Simulation summary

- Be2GeSiP4 (I-4): diffusion Monte Carlo on cohesion (with LDA's fixed nodes) E_coh (DMC) 3.97 eV atom⁻¹